{"compound": "amorphous InGaZnO4 with a low mass density of 5.24 g cm⁻³", "system": "O atom (bonded to 2 In, 1 Ga and 1 Zn; 2.79 Å from the defect) at interstitial H (charge -1; as a hydroxyl; nearest metals In at 2.5 Å, In at 2.7 Å, Zn at 2.8 Å, In at 2.8 Å and In at 3.1 Å)", "method": "r2SCAN meta-GGA", "remark": "not checked against measurements; a learned potential made the glass; metals trap two of the electrons, and in HSE06 such forms are almost never as stable as charge +1; includes a lasting rearrangement of the glass; without the cell's charged background, about 0.2 eV higher per unit of positive charge; with the core hole its sign may differ", "initial-state ΔBE(O 1s) vs. the O mean in the defect-free film [eV]": 0.46, "initial-state O 1s core-level shift (CLS) from the same atom's binding energy in the pristine structure [eV]": 0.13}